{"compound": "GaRh5S8", "space_group": "F-43m", "method": "r2SCAN", "interband ε2 (0.5 eV)": 9.1, "interband ε2 (0.75 eV)": 10, "interband ε2 (1 eV)": 9.6, "interband ε2 (1.25 eV)": 16, "interband ε2 (1.5 eV)": 17, "interband ε2 (2 eV)": 17}
{"compound": "HfRh5In4", "space_group": "P4/mmm", "method": "r2SCAN", "interband ε2 (3 eV)": 10, "interband ε2 (5 eV)": 12}